DFT results

HSE06 hybrid DFT run on oxygen vacancy after N addition in the near-interface region of Al2O3 (amorphous) on In2O3(001) (bixbyite), 7.3 Å deep in bixbyite-phase In2O3, relative to interface 1 (remark: one site in one model) finished: net spin moment of the cell at charge +3 = 2 μ_B, N–O bond length, the shortest bond of the N atom, in charge state +3 = 1.249 Å, IAO charge of the N atom, charge state +3 = -0.06 e, Hirshfeld spin on the main spin-bearing atom, N, q = +3 = 1.10 μ_B
r²SCAN on rescaled PBEsol geometries run on Pt in Fm-3m, free-standing 0.86 nm diameter [100] nanowire, 15 atoms per repeat (remark: not checked against measurements) finished: E − E_bulk per atom at 0 K = 0.999 eV atom⁻¹, energy relative to bulk, normalised to the nominal surface area (T = 0 K) = 2.25 J m⁻²
ωB97M-V//r²SCAN+rVV10 run on N2O adsorbed on α-cristobalite SiO2(101) with 2.4 OSiMe3 and 2.4 OH per nm², coverage 0.61 per nm², reacted: CH3N2O (with CH3 from the surface, on Si) (remark: not checked against measurements; one of several forms of this termination; other products may be lower) finished: reactive adsorption energy E_ads vs. gas-phase adsorbate (more negative = stronger binding) = -0.89 eV
one-shot HSE06 on r²SCAN+rVV10 orbitals and geometries run on a free-standing (100) film of 8 cation layers cut from rock salt (Fm-3m) MgO, 2×2 cell, with 5 H2O taken up on each face per 35 Å² cell (remark: not checked against measurements; some molecules are loosely bound and turn easily; sensitive to the arrangement of H; the k-mesh can miss a band edge) finished: IP (average of both sides) = 5.37 eV, electron affinity averaged over both surfaces = 0.65 eV, calculated energy band gap (counting any surface states) = 4.7 eV
HSE06 hybrid DFT run on Ni-doped tetragonal (P42/nmc) ZrO2 with Ni on 3.12% of cation sites and compensating vacancies on 1.56% of O sites, zero pressure, one Zr31NiO63 SQS (remark: the same calculation in r2SCAN+rVV10 missed its lab check) finished: direction-averaged clamped-strain static permittivity = 49.5, lowest principal static dielectric constant at constant strain = 19.2, ε_2^S (static, ε_1^S ≤ ε_2^S ≤ ε_3^S, principal values) = 63.4, highest principal static relative permittivity at constant strain = 65.8
ωB97M-V//ωB97X-D3(BJ) run on dissociative electron ionisation of an isolated RuOBr3 molecule giving neutral RuOBr2, Br⁺ and 2 outgoing electrons (remark: not checked against measurements; a ground state's spin is unsure) finished: thermochemical threshold at 0 K = 13.37 eV
B2GP-PLYP-D3(BJ)//ωB97X-D3(BJ) run on gas-phase dissociative ionization e⁻ + HNMe2 → NHMe⁺ (rearranged) + CH3 + 2 e⁻, parent molecule: dimethylamine (remark: this method's mean absolute error is over its lab check's limit) finished: thermochemical threshold at 0 K = 9.29 eV
rev-vdW-DF2 run on AbA BcB-stacked Janus bilayer MoSSe (S-Mo-Se/Se-Mo-S), stacking order: bottom → top, anions: uppercase (remark: not checked against measurements; sensitive to the choice of valence shells) finished: d_int (distance between the layers' facing atomic planes) = 3.212 Å
r²SCAN+rVV10//rev-vdW-DF2 run on the reaction Ti(NH2)Br3* → Ti(NH)Br3* + H* on N/Ti-terminated TiN(100) (remark: this method puts whole depositions too far uphill) finished: reaction energy at infinite separation of the adsorbed species = 0.67 eV
rev-vdW-DF2 run on single Mo atom adsorbed on a suspended 2H-WSe2 monolayer finished: stable charge state at midgap Fermi level = 0.00 e
PBE0-D3(BJ) run on gas-phase reaction Cu(iPr-amd) → CuH + CH3CH(CH3)NC(CH3)NC(CH3)CH3, iPr-amd: N,N'-diisopropylacetamidinate finished: transition-state imaginary frequency, given as a positive number = 750 1/cm, C–H distance in the transition state, breaking bond = 1.65 Å, Cu–N distance in the transition state, breaking bond = 2.603 Å, Cu···H distance in the TS geometry (bond making) = 1.514 Å
PBEsol ΔSCF on r²SCAN+rVV10 geometries run on adsorbate-free Rh (111) facet, C atom (bonded to 2 O and C) of intact adsorbed EtCOOH, surface coverage 1.01 nm⁻² (remark: its lab check passed, but had no case like this) finished: C 1s XPS peak position on a Fermi-referenced binding-energy scale calibrated with one measured line = 287.48 eV
r²SCAN+rVV10 run on 3-atom palladium nucleus on the surface of monolayer MoS2, lowest-energy structure lying parallel to the surface finished: shortest Pd-Pd distance in the cluster = 2.88 Å, shortest bond length to surface S = 2.25 Å, cluster net charge from Bader analysis = 0.42 e, net spin magnetisation of the cluster by Hirshfeld partitioning = 0.0 μ_B, binding energy of the cluster to the surface, relative to the free cluster in the same frozen geometry (positive if bound) = 5.24 eV
r²SCAN + dilute-defect thermodynamics run on Re2Al in #139, 0.2 at% Re above stoichiometry (remark: this method missed its lab check on diffusion in compounds; the path's top is no true saddle, so the barrier is a little low) finished: Q_eff(V_Re, ⟂ c, 300 °C) = E_f + E_m = 5.31 eV
DD-PBE0 + transition-state theory with r²SCAN prefactors run on oxygen vacancy in amorphous In–Ga–O (In:Ga = 1:1), sample mean (remark: a learned potential made the glass; not checked against measurements) finished: log10 of the defect diffusion coefficient in cm²/s for charge state +2 at 100 °C = -20.8, log10 of the defect diffusion coefficient in cm²/s for charge state +2 at 200 °C = -16.7, log10 of the defect diffusion coefficient in cm²/s for charge state +2 at 300 °C = -14.1, log10 of the defect diffusion coefficient in cm²/s for charge state +2 at 400 °C = -12.2
HSE06 on r²SCAN geometries run on non-crystalline In-Zn oxide of metal composition In:Zn = 1:1, Zn atom (bonded to 5 O; 3.99 Å from the defect) at an O vacancy holding one H (charge +1; as H on metal; the missing O was bonded to 3 In and 1 Zn; nearest metals Zn at 1.9 Å, In at 2.2 Å, In at 2.6 Å, In at 2.7 Å and Zn at 2.7 Å) (remark: such values missed their lab check; a learned potential made the glass) finished: C_Q (e²qQ/h) of ⁶⁷Zn = 23.1 MHz